Calculated properties

With r²SCAN, we obtain for orthorhombic NiCo2Zr2YSb3 in Imm2 a shear modulus of 76 GPa and a Young's modulus of 190 GPa. Calculations on monoclinic Fe5W2Ta3Li3Ge5 in C2 with r²SCAN+rVV10 yield a density of 11.07 g/cm³, an energy above competing phases of 131 meV/atom and a cohesive energy of 5.21 eV/atom.